DFT results

compound; symmetry; system; method; result
AgCuAl2; No. 139; lattice fixed to that of AgCuZn2; r²SCAN; "density of states within about 0.2 eV of the Fermi level 0.348 states/eV per atom; mean Fermi velocity 8.647 10⁵ m/s; Drude plasma energy (mean over directions) 7.962 eV; Drude plasma energy (in the basal plane) 7.721 eV; Drude plasma energy (along c) 8.424 eV; resistivity times mean free path, ρλ (mean over directions) 8.250 10⁻¹⁶ Ω m²"
CuInSb; No. 11; -; PBEsol; "density of states within about 0.2 eV of the Fermi level 0.409 states/eV per atom; shear modulus (Hill average) 12.38 GPa; Young's modulus (Hill average) 34.65 GPa; Drude plasma energy (mean over directions) 6.367 eV; resistivity times mean free path, ρλ (mean over directions) 12.07 10⁻¹⁶ Ω m²; Poisson's ratio (Hill average) 0.400"
BaZrPt; No. 129; -; PBEsol; "density of states within about 0.2 eV of the Fermi level 0.940 states/eV per atom; shear modulus (Hill average) 21.30 GPa; Young's modulus (Hill average) 56.89 GPa; elastic constant C11 109.5 GPa; elastic constant C12 45.37 GPa; elastic constant C13 38.63 GPa"
Mo2W3C5; No. 38; -; AM05; density of states within about 0.2 eV of the Fermi level 0.184 states/eV per atom